DFT results

We ran LDA+U on a (001)-oriented BaCrO4 surface in Cmcm, no. 63 (thickness t = 11.9 Å) and found that its IP is 6.95 eV.
When Au substituting for Zn in CsYZnTe3 in Cmcm (1 in 6) is calculated with HSE06 hybrid DFT, the calculated max. energy gap near EF is 2.009 eV and the calculated energy gap between occupied and unoccupied states is 0.000 eV.
When RbCl2 in I4/mmm, no. 139 is calculated with r2SCAN meta-GGA, the mean atomic volume is 35.3 Å3/atom.
When a substitutional Se impurity at the O site (site 2 of 3) in huntite (CaMg3C4O12) (1 of 24 replaced) is calculated with DFT-LDA (remark: doubtful: it includes the strain energy of another functional's geometry), the substitution energy is 6.09 eV.
We ran MACE-MPA-0 (machine-learned potential) on Hf2Ge in I4/mcm, no. 140 and found that its mean atomic volume is 19.4 Å3/atom.
We ran DFT-LDA on Nb3W6TaMo2 in Immm, no. 71 (remark: doubtful: it includes the strain energy of another functional's geometry) and found that its mixing energy relative to NbW2Mo and NbW2Ta in the Immm structure is -7.685 meV atom⁻¹.
We ran r²SCAN+D4 on a neutral Ca vacancy in Ca2AgCu4As3 in P-4m2, no. 115 (30-site supercell) and found that its N(E) within ~0.4 eV of EF is 0.277 states/eV per atom.
We ran PBEsol+DMFT on In substituting for Sn (site 3 of 4) in ZrMn6AlSn5 in P-6m2 (1 in 15) and found that its long-time d-shell moment in the paramagnet (maximum over sites) is 2.257 μB and its largest instantaneous d-shell magnetic moment is 2.824 μB.
We ran r2SCAN meta-GGA on a (100)-oriented LaRhSb2 surface in P4/nmm, no. 129 (thickness t = 13.1 Å) and found that its nearest-neighbor distance averaged over all atoms is 2.820 Å, its z_max − z_min of the slab's atomic positions is 11.53 Å and its separation of the closest pair of atoms is 2.542 Å.
When a sheet of HfTe2 in R-3m (3 layers) is calculated with HSE06+D3(BJ), the WF is 4.80 eV.
We ran r2SCAN meta-GGA on Co2Pt2NiAl in C2/m, no. 12 and found that its separation of the closest pair of atoms is 2.513 Å.
We ran optB88-vdW on Al2C in P6_3/mmc, no. 194 and found that its N(E) within ~0.4 eV of EF is 0.046 states/eV per atom.
We ran SG4 on BaCu2SnS4 in P3_121, no. 152 (remark: doubtful: it includes the strain energy of another functional's geometry) and found that its heat of formation is -0.80 eV/atom.
We ran optPBE-vdW on LaCrCl3F3 in Fmm2, no. 42 (remark: doubtful) and found that its hole conductivity effective mass (directional harmonic mean) is 4.277 m₀.
We ran r2SCAN meta-GGA on Sc2AlN3 in I4/mmm, no. 139 and found that its elastic stiffness constant C33 is 408.1 GPa, its elastic stiffness constant C44 is 196.2 GPa, its νH is 0.191, its polycrystalline longitudinal elastic wave velocity vl is 10.31 km s⁻¹, its polycrystalline shear wave velocity is 6.376 km s⁻¹ and its elastic Debye temperature θD is 956.4 K.
We ran HSE06 hybrid DFT on the (100) surface of KNa2VSe4 in I-42m (7.5 Å film) and found that its calculated smallest direct gap is 2.189 eV.
When SrLa7 in Immm, no. 71 is calculated with HSE06 hybrid DFT (remark: doubtful: it includes the strain energy of another functional's geometry), the heat of formation is 0.05 eV/atom.
We ran DFT (PBEsol) on C substituting for P in Sr4PSe2 in P21/m (1 in 4) and found that its substitution energy is 4.31 eV.
When a (001)-oriented Fe surface in Fm-3m, no. 225 (thickness t = 10.2 Å) is calculated with DFT-LDA (remark: doubtful), the net magnetization is 1.11 Bohr magnetons per atom.
We ran PET-MAD-S 1.6 (machine-learned potential) on a (010)-oriented Zn5SeTe4 surface in Cm, no. 8 (thickness t = 6.4 Å) and found that its surface energy per unit area is 0.38 J m-2.
When the (110) surface of TiAuZn2 in Fm-3m (6.6 Å film) is calculated with r2SCAN meta-GGA, the WF is 4.47 eV.
We ran HSE12s on a (100)-oriented SrPtAgGa2 surface in P4/nmm, no. 129 (thickness t = 8.8 Å) and found that its calculated band gap Eg is 0.00 eV.
We ran DFT-LDA on Rb7KH2Cl2Br4 in Cm, no. 8 (remark: doubtful: it includes the strain energy of another functional's geometry) and found that its mixing energy relative to K4HClBr2 and Rb4HClBr2 in the P2/m structure is 2.808 meV atom⁻¹.
When a substitutional As impurity at the Sn site in CaCuSn in Pnma, no. 62 (1 of 8 replaced) is calculated with DFT (PBEsol), the substitution energy is -0.59 eV.